First-principles data

Ni migration by the vacancy mechanism in HfN in Fm-3m (on Hf's site, paired with a vacancy of Hf) was studied in r2SCAN meta-GGA, where its Bader charge on Ni in the most stable configuration equals 0.30 e, its magnetic moment of Ni in the lowest-energy state equals 0.0 μ_B, its ΔV_rel (ground state) equals -1.4 Å3 and its d_min(Ni-N) in the lowest-energy configuration equals 1.85 angstrom. Within r2SCAN meta-GGA, a freestanding [100]-oriented nanowire, 1.07 nm in diameter, of gold (Au) in Fm-3m (21 atoms in one repeat length) is found to have an average relaxation-induced bond strain with respect to the ideal as-cut geometry of -1.2 % and a maximum transverse internuclear separation d_max in the wire of 8.9 angstrom. the aqueous conversion of [Zr(H3SiO4)2(OH)2(H2O)3] (pentagonal bipyramidal, singlet, ligand bound by 2 O, protonated at O ×6) to [Zr(H3SiO4)2(OH)2(H2O)2] (octahedral, singlet, ligand bound by 2 O, protonated at O ×6) (balanced by liquid water; ligand, in any protonation state: silicate) was studied in ωB97M-V/SMD//B3LYP-D4 with 12 explicit outer waters and a learned potential's vibrations (remark: not checked against measurements; unsure by about 10 kJ/mol), where its standard Gibbs energy change (ΔG°, 25 °C) equals 0.0 kJ/mol. Within PBEsol (partly with r2SCAN force constants) + T-matrix and Boltzmann transport, B incorporated on the Al sublattice in wurtzite aluminum nitride in P6_3mc (neutral point defects, number density 1·10²⁰ cm⁻³) (remark: the same calculation in r2SCAN missed its lab check) is found to have a mean phonon scattering rate at 2 THz due solely to defect-induced IFC changes of 0.052 ns⁻¹, a mean phonon scattering rate at 3 THz due solely to defect-induced IFC changes of 0.37 ns⁻¹, a mean phonon scattering rate at 4 THz due solely to defect-induced IFC changes of 1.5 ns⁻¹, a mean phonon scattering rate at 6 THz due solely to defect-induced IFC changes of 11 ns⁻¹, a mean phonon scattering rate at 8 THz due solely to defect-induced IFC changes of 55 ns⁻¹ and a mean phonon scattering rate at 12 THz due solely to defect-induced IFC changes of 38 ns⁻¹. P trapped at a vacancy of Al in NiAl in Pm-3m (P next to 8 Ni and 6 Al, including the vacancy's formation, P taken from PH3 with release of H2, removed Al referred to the pure element) was studied in r2SCAN+rVV10 on rescaled r2SCAN geometries (remark: not checked against measurements), where its solution energy without ZPE correction equals 0.98 eV and its solution energy E_sol with r²SCAN ZPE equals 0.78 eV. ZnO with 33.3% cation-site Mg doping in the layered-hexagonal (h-BN-type) phase, layers held planar (0% biaxial strain relative to the wurtzite phase's (0001) plane, one Zn32Mg16O48 SQS cell) was studied in HSE06 on r2SCAN+rVV10 geometries (remark: not checked against measurements), where its VBM relative to the wurtzite film's VBM (anion-aligned) equals 0.09 eV and its CBM relative to the wurtzite film's CBM (anion-aligned) equals 0.52 eV. The reaction MoO2Cl2 → MoO2Cl* + Cl* at a full inhibitor layer of butylphosphonic acid (bound by BuPO3H2 → PC4H10O3* + ½ H2; 5.4 per nm²), less one molecule per cell, on W (110), bare (surface cell area 1.48 nm², p = 10 Pa) was studied in transition-state theory on r2SCAN+rVV10 (remark: not checked against measurements; from a constrained structure, not a true saddle; other bonds change too; the adsorbed precursor is ionized, so this holds only at about one per cell; the inhibitors move aside, over an unknown barrier; the reference layer relaxed to a lower form; the top may be a constrained point on the way into the layer; with estimated vibrations), where its lg(r_net / s⁻¹) per site, competing pathways excluded, T = 250 °C equals 3.8, its lg(r_net / s⁻¹) per site, competing pathways excluded, T = 400 °C equals 3.5 and its lg(r_net / s⁻¹) per site, competing pathways excluded, T = 550 °C equals 2.7. Within optB88-vdW//rev-vdW-DF2, AlH(CH3)2* on Al/Sc-terminated Al3Sc(111) precovered with 16.4 Al*/nm² (periodic surface cell of 1.16 square nanometres) (remark: the same calculation in rev-vdW-DF2 missed its lab check on clean surfaces; the surface itself rearranges; the layer rearranges into a lower form than its reference; an adsorbed state may be short-lived) is found to have a ΔE_ads (negative for stable adsorption) of -1.63 eV and an adsorption energy difference from the bare surface (positive if weaker) of -0.04 eV. the aqueous cleavage of the P-O bond of PO(OH)2-OPO(OH)2 (a cluster model of phosphosilicate glass) by HF2⁻ (3 further explicit waters, etchant at 1 mol/L, associative path) was studied in r2SCAN-D4/SMD//B3LYP-D4 (remark: this method missed its lab check; in ωB97M-V/SMD it lies below a neighboring minimum, so is no barrier from that side), where its TS2 free energy referenced to the free reactants (H-transfer step, T = 25 °C) equals -10.2 kJ/mol. a single O2 molecule in an interstitial position in amorphous 1:1 In-Ga oxide (cavity-adjacent position occupied in the 0 charge state by spin-triplet O2, both O atoms uncoordinated by metal) was studied in DD-PBE0 (remark: a learned potential made the glass; not checked against measurements, and a related check on crystals missed; one site in one model), where its effective electron–electron correlation energy U equals 0.26 eV. Within RPBE + defect scattering theory, Mg incorporated on the Ni sublattice in Al3Ni2 in P-3m1 (remark: not checked against measurements) is found to have an isotropic average of the dilute-limit defect resistivity per at.% of 7.09 μΩ cm per at.%. An O atom (neighbours Zn at 1.93 Å (which has 5 O), In at 2.10 Å (6 O), In at 2.16 Å (5 O), In at 2.21 Å (5 O)) in amorphous mixed oxide of indium, gallium and zinc in the atomic proportions 3:1:2 (undefected host, quenched structure no. 3) was studied in LAK ΔSCF on r2SCAN geometries (remark: not checked against measurements; a learned potential made the glass), where its oxygen 1s core-level binding energy minus its mean value in the film without defects equals -0.33 eV. An N atom (in a molecule with no bond to the surface; bonded to 2 C; accepting an H bond from O) of intact adsorbed imidazole on amorphous SiO2 with 4.1 OH per nm² (coverage 0.69 per nm²) was studied in PBEsol ΔSCF on r2SCAN+rVV10 geometries (remark: its lab check passed, but had no case like this; one small patch, and a learned potential made the glass; the surface is metastable, as it has a lower form), where its N 1s binding energy (referenced to the vacuum level of the adsorbate-free surface, calibrated to one measured line) equals 404.68 eV. An O atom (of a hydroxyl; neighbours In at 2.22 Å (which has 5 O), In at 2.27 Å (5 O), In at 2.33 Å (5 O); H at 0.980 Å; 0.98 Å from the defect) at an O vacancy holding two H (charge +2; as one H on metal and a hydroxyl; the missing O was bonded to 2 In, 1 Ga and 1 Zn; nearest metals Ga at 1.9 Å, In at 2.2 Å, In at 2.6 Å, Zn at 2.6 Å and Zn at 3.5 Å) in a-InGaZnO4 at a low density of 4.75 g/cm³ was studied in LAK on r2SCAN geometries (remark: such values missed their lab check; a learned potential made the glass), where its C_Q(¹⁷O) equals -5.58 MHz and its quadrupole asymmetry parameter η equals 0.65. P incorporated on the Be sublattice in wurtzite beryllia in P6_3mc (charge state +3, free-carrier scattering neglected, defect concentration 1 × 10²⁰ cm⁻³, directionally averaged) was studied in r2SCAN + T-matrix and Boltzmann transport (remark: this method missed its lab check on dopants that give free carriers), where its lattice thermal conductivity at room temperature with defect scattering from the mass difference only equals 221 W/m·K. An O atom (bonded to 2 In, 1 Ga and 1 Zn at 1.89 to 2.18 Å) in amorphous In-Ga-Zn oxide (In:Ga:Zn = 2:1:2) (defect-free, quenched sample 1) was studied in LAK on r2SCAN geometries (remark: such values missed their lab check; a learned potential made the glass), where its C_Q(¹⁷O) equals -1.30 MHz. Within r2SCAN ΔSCF on r2SCAN+rVV10 geometries, a C atom (in CO; bonded to O, and to Co of the surface) of reacted Mo(CO)6 (split into C5MoO5 (on Co and Si) and CO (on Co)) on bare CoSi2(111), ending in a Si-Co-Si trilayer (coverage 0.91 per nm²) (remark: not checked against measurements; other products may be lower) is found to have a chemical shift ΔEb of the C 1s photoelectron line after adding the work function of the surface without adsorbates, taking C attached to O and Mo in gas-phase Mo hexacarbonyl as zero of -2.12 eV, an initial-state part of the C 1s shift (relative to C bonded to O and Mo in gaseous hexacarbonylmolybdenum, after adding the adsorbate-free surface's work function) of 0.48 eV and a final-state (screening) part of the C 1s shift (relative to C bonded to O and Mo in gaseous hexacarbonylmolybdenum, after adding the adsorbate-free surface's work function) of -2.60 eV. Aluminum on a ruthenium site at an I1-type (0001) stacking fault in ruthenium metal (Ru) in P6_3/mmc was studied in r2SCAN meta-GGA, where its QTAIM charge of Al in the site adjacent to the fault plane equals 1.97 e, its shortest interatomic distance from Al at the site adjacent to the fault plane (closest site) equals 2.683 angstrom, its aluminum Bader net charge away from the fault (bulk-like site) equals 2.06 e, its dNN(Al) far from the fault equals 2.658 angstrom and its relaxation volume Ω_rel in the bulk-like region distant from the fault equals 0.7 Å3. B at an interstitial site in 4H-silicon carbide in P6_3mc (spin magnetic moments of 1 and 0 μB in charge states 0 and -1, respectively) was studied in HISS (remark: one charge is never the lowest (negative U); such barriers missed their lab check, and real ones can be far lower), where its classical activation energy for electron capture at charge 0, from the CC diagram equals 0.00 eV, its electron capture barrier from Marcus theory (initial charge state 0) equals 0.00 eV and its nonradiative hole capture barrier in the Marcus approximation, charge state -1 before capture equals 0.68 eV. Fe incorporated on the In sublattice in c-indium(III) oxide (charge +2, spin 3/2, on the In site with 6 O at a mean 2.18 Å, about S6 symmetry, nucleus: O with 4 In at 2.11 to 2.25 Å, 4.02 Å from the atom with the most spin, mean of 6 alike) was studied in DD-PBE0 on HSE06 geometries, where its isotropic part of the ¹⁷O hyperfine tensor equals -0.44 MHz, its axial component of the ¹⁷O hyperfine tensor, (A∥ − A_iso)/2 equals -0.37 MHz, its quadrupolar coupling constant χ of oxygen-17 equals 1.81 MHz and its N↑ − N↓ in the atom's Voronoi cell equals -0.001 electrons. SiH2Cl2(a) → SiH2Cl(a) + Cl(a) on the Ni(111) facet was studied in harmonic transition-state theory on rev-vdW-DF2 (remark: this method missed its lab check on barriers; it probably has a faster way to split; only an estimate, as no saddle converged; a reactant or product has no intact minimum), where its base-10 logarithm of the per-site reverse rate constant in s⁻¹ at 300 °C and unit coverages equals -5.1. the gas-phase DEA channel SiF(NH2) + e⁻ → SiF + NH2⁻ was studied in PBE0-D3(BJ)//ωB97X-D3(BJ) (remark: not checked against measurements), where its thermochemical threshold at 0 K equals 3.97 eV. the reaction Al(CH3CH(CH3)O)(C2H5)* → Al(CH3CH(CH3)O)* + C2H5* on Al-terminated γ-TiAl(110) was studied in harmonic transition-state theory on rev-vdW-DF2 (remark: this method missed its lab check on barriers), where its base-10 logarithm of the forward reaction rate constant in s⁻¹ at 200 °C equals 4.0, its base-10 logarithm of the forward reaction rate constant in s⁻¹ at 300 °C equals 5.6, its base-10 logarithm of the forward reaction rate constant in s⁻¹ at 400 °C equals 6.7 and its base-10 logarithm of the per-site reverse rate constant in s⁻¹ at 300 °C and unit coverages equals 11.8. Within DFT (PBEsol), interfacial Al at coincident Cu(111)/Ru(0001) (A = 0.72 nm² per solute, coincidence lattice of 13:12 surface meshes, azimuthal rotation 16.1°, Ru strained by -2.7% and -2.7%) (remark: not checked against measurements; an idealized interface, with no sites tried inside the Ru) is found to have a segregation energy at the most stable site, relative to a substitutional site in bulk Cu (negative = favorable segregation) of -0.34 eV. In in place of one W atom 5.1 Å below the Si-terminated tetragonal WSi2(112) surface was studied in rev-vdW-DF2, where its h_In above the clean-surface top atomic plane equals -5.00 angstrom, its shift of In from its lattice site equals 0.12 angstrom, its r(In–nearest Si) equals 2.73 angstrom, its r(In–nearest W) equals 3.15 angstrom, its Bader charge of the indium atom equals 0.40 e and its maximum relaxation distance of any host atom equals 0.28 angstrom. the gas-phase ion-pair formation e⁻ + pyridazine → C4H3N2⁺ (SMILES [c]1ccnnc1) + H⁻ + e⁻ was studied in PBE0-D3(BJ)//ωB97X-D3(BJ) (remark: not checked against measurements), where its thermochemical threshold at 0 K equals 12.34 eV. The reaction Al* + 3 F* + 2 NMe3(g) → Al vacancy + AlF3(NMe3)2(g) at a top Al atom (originally bonded to 3 O and 3 F) on fluorinated (0001)-oriented alpha-phase Al2O3, fluorine areal density 15.3×10¹⁴ cm⁻² (in-plane supercell area: 1.37 nm2) was studied in RPBE//r2SCAN+rVV10 (remark: not checked against measurements), where its overall reaction energy per atom removed equals 0.56 eV. Within r2SCAN+rVV10, an unsupported (110) nanosheet comprising 6 cationic layers of t-HfO2 (P42/nmc) (reference cell for hkl: 3.6 × 3.6 × 5.2 Å, adsorbate loading per face: 3 H2O per 26 Å²) (remark: not checked against measurements) is found to have a mean cation–O bond length for 4-coordinate O at the surface of 2.22 angstrom, a mean Bader charge qB of μ_4-O at the surface of -1.33 e, a mean cation–OH bond distance for 2-fold coordinated OH at the surface of 2.20 angstrom, a mean Bader charge of surface μ_2-OH of -0.68 e and a mean q_Bader of H2O at the surface (cation coordination number 0) of -0.01 e. the gas-phase reaction Al(N(CH3)2)2Cl → Al(N(CH3)2)2 + Cl was studied in RPBE//PBE0-D3(BJ) (remark: not checked against measurements), where its molar reaction enthalpy at 298 K equals 461.5 kJ/mol. the aqueous cleavage of the Sn-O bond of Sn(OH)3-OZn(OH)(H2O)2 (a cluster model of an oxide of In, Ga, Zn or Sn, such as IGZO or ITO) by HF with H3O⁺ (3 extra explicit H2O, [preassociated etchant] = 1 M, via initial coordination of the entering group to the metal) was studied in r2SCAN-D4/SMD//B3LYP-D4 (remark: this method missed its lab check; the metal has fewer neighbors than in many solids, so may react far more easily than its film; the metal may hold too few waters; ωB97M-V's barriers on metals are below measured ones; forms with a further bridge, which can be much lower, were left out), where its activation free energy at 25 °C (largest rise from the reactants or any earlier minimum) equals 32.0 kJ/mol and its log₁₀(k_TST/s⁻¹) per bond (25 °C, [preassociated etchant] = 1 M) equals 7.2. S substituting for Si at the coincidence interface of tetragonal MoSi2(110) with bcc Ta(110) (one solute atom per 1.06 nm², matched at 3:7 surface cells, rotated by 24.7°, Ta strained by 1.4% and -3.1%) was studied in r2SCAN meta-GGA (remark: this method missed its lab check; an idealized interface, with no sites tried inside the Ta; the conductor would break within itself first), where its Rice-Wang change in work of separation per solute atom, solute on the MoSi2 fracture surface (negative if embrittling) equals -1.50 eV and its change in interfacial work of separation ΔW_sep per area, solute on the MoSi2 side after fracture equals -0.23 J m⁻². Within r2SCAN+rVV10, (Be, Hf)-codoped w-GaN with Be on 25% and Hf on 25% of cation sites (zero pressure, one Ga24Be12Hf12N48 SQS) is found to have an average effective coordination number of Ga of 3.9, a mean bond length around Ga of 1.946 angstrom, an average effective coordination number of Be of 3.5, a mean bond length around Be of 1.771 angstrom, an average effective coordination number of Hf of 4.2 and a mean bond length around Hf of 2.066 angstrom.